DFT results

AuTeH [P1̄, no. 2], neutral Au vacancy (2-fold site), cell size N_atoms = 36 by LDA → density of states N(E) averaged over approximately E_F ± 0.4 eV 0.182 states/eV per atom
Al₉CaSr₂ [R3̄m, no. 166], neutral Al vacancy (site 1 of 3), cell size N_atoms = 48 by BLYP → density of states N(E) averaged over approximately E_F ± 0.4 eV 0.401 states/eV per atom
ordered TaSe₀.₇₅S₁.₂₅ [Cm, no. 8] by MS-PBEl → density of states N(E) averaged over approximately E_F ± 0.4 eV 0.473 states/eV per atom
Ni₅PtFe₂ [R3m, no. 160] by PBEsol → density of states N(E) averaged over approximately E_F ± 0.4 eV 1.235 states/eV per atom, spin polarization near the Fermi level -50.72 %, highest spin moment of any atom 2.689 μB
BiLa₂O₂ [I4/mmm, no. 139], neutral Bi vacancy, cell size N_atoms = 25 by r2SCAN → density of states N(E) averaged over approximately E_F ± 0.4 eV 0.219 states/eV per atom
Al₃MoTi₄ [P4/mmm, no. 123], neutral Ti vacancy, cell size N_atoms = 32 by HSE06 → density of states N(E) averaged over approximately E_F ± 0.4 eV 0.430 states/eV per atom
Sc₅Si₃ [P6₃/mcm, no. 193], Bi on the Sc site (8-fold site), 5% Bi doping by r2SCAN → density of states N(E) averaged over approximately E_F ± 0.4 eV 0.612 states/eV per atom
Si11C [P3m1] by BEEF-vdW → density of states N(E) averaged over approximately E_F ± 0.4 eV 0.063 states/eV per atom
Au₂Ni₄Zr₃Hf [Amm2, no. 38] by r2SCAN → density of states N(E) averaged over approximately E_F ± 0.4 eV 0.631 states/eV per atom, mixing energy relative to Hf₂Ni₂Au and Zr₂Ni₂Au in the P4/mbm structure 1.134 meV/atom
GaCu₂CaGe [Imm2, no. 44], neutral Ge vacancy, cell size N_atoms = 25 by r²SCAN+SOC → density of states N(E) averaged over approximately E_F ± 0.4 eV 0.373 states/eV per atom
HfTa2Si2 [P4/mbm], neutral Si-on-Hf antisite, 40-atom cell by HSE06 → density of states N(E) averaged over approximately E_F ± 0.4 eV 0.245 states/eV per atom
Zr₅Te₄ [I4/m, no. 87], Sc on the Zr site (12-fold site), substitution level 1/15 by PBEsol → density of states N(E) averaged over approximately E_F ± 0.4 eV 0.690 states/eV per atom
Nb₅S₂ [P1̄, no. 2], neutral S-on-Nb antisite (13-fold site), cell size N_atoms = 28 by HSE06 → density of states N(E) averaged over approximately E_F ± 0.4 eV 0.522 states/eV per atom
Ag₁₂PtGa₃ [Im3̄m, no. 229] by r2SCAN → density of states N(E) averaged over approximately E_F ± 0.4 eV 0.284 states/eV per atom, mixing energy relative to PtAg₃ and GaAg₃ in the Pm3̄m structure -9.160 meV/atom
SnAg₃Y₃Se₈ [R3̄m, no. 166], Pt on the Ag site, substitution level 1/6 by PBEsol → density of states N(E) averaged over approximately E_F ± 0.4 eV 0.167 states/eV per atom
Pd2B [Pnnm], Al substituting for Pd, 1 in 16 by HSEsol → density of states N(E) averaged over approximately E_F ± 0.4 eV 0.189 states/eV per atom
TiZrHfN₃ [P6̄m2, no. 187], O on the N site (next to 3 Hf, 2 N and 3 Ti), substitution level 1/24 by HSE06 → density of states N(E) averaged over approximately E_F ± 0.4 eV 0.230 states/eV per atom
MoW₂Ta [P4mm, no. 99], neutral Mo-on-W antisite (14-fold site), cell size N_atoms = 32 by r2SCAN → density of states N(E) averaged over approximately E_F ± 0.4 eV 0.419 states/eV per atom
Ag₃Y₃Cd₄Mg₂ [Imm2, no. 44] by HSE06 → density of states N(E) averaged over approximately E_F ± 0.4 eV 0.354 states/eV per atom, mixing energy relative to Mg₂YAg and Cd₂YAg in the F4̄3m structure 9.251 meV/atom
indium monotelluride (InTe) [Fm3̄m, no. 225], Sb on the In site, 3.7% Sb doping by WC (remark: doubtful: the k-mesh, or the interpolation on it, may be too coarse) → density of states N(E) averaged over approximately E_F ± 0.4 eV 0.503 states/eV per atom
NbScGe [I4/mmm, no. 139] by PBEsol → density of states N(E) averaged over approximately E_F ± 0.4 eV 0.853 states/eV per atom
chromium phosphide (CrP) [P6̄m2, no. 187] by PBEsol → density of states N(E) averaged over approximately E_F ± 0.4 eV 0.566 states/eV per atom
CuRhTi₆ [Fmmm, no. 69] by HSEsol → density of states N(E) averaged over approximately E_F ± 0.4 eV 0.647 states/eV per atom
Ni₁₁Pt₂CoMn₂ [Pmmm, no. 47], neutral Pt vacancy (next to 12 Ni), cell size N_atoms = 32 by PBEsol → density of states N(E) averaged over approximately E_F ± 0.4 eV 1.396 states/eV per atom, spin polarization near the Fermi level -25.03 %, net spin magnetisation per cell 29.77 μB, highest spin moment of any atom 3.195 μB